LiHSe (P-1), on the lattice of InHSe
functional: HSE06+D3(BJ)
theoretical smallest direct gap: 2.551 eV

rhombohedral MoS2, at 4 gigapascals
functional: optPBE-vdW
lowest optical phonon at the zone centre (negative if imaginary): 282.9 cm⁻¹

Al4Se3SCl4 (P1)
functional: MACE-MPA-0+D3(BJ) (machine-learned potential)
formation energy: -1.29 eV per atom

Ba3Ga2O6 (I4/mmm)
functional: DFT-r2SCAN
formation energy: -2.54 eV per atom

In2AlGaSe4 (P1), -1.6% biaxial strain parallel to (001)
functional: PET-MAD-S 1.6 (machine-learned potential)
volume: 27.3 Å³ per atom

La3Tl3SeS2Te3 (Cm)
functional: DFT-HSE06
remark: doubtful: it includes the strain energy of another functional's geometry
energy of mixing from LaTlSeTe and LaTlSTe in the R3m structure: -0.204 meV/atom

Ba2Au2CoO2Se2 (I4/mmm)
functional: DFT-PBEsol
lowest optical phonon at the zone centre (negative if imaginary): -51.19 cm⁻¹

Sr3PbO4 (Amm2)
functional: DFT-HSE06
remark: doubtful: it includes the strain energy of another functional's geometry
energy of mixing from PbO and SrO in the Pbcm structure: 16.62 meV/atom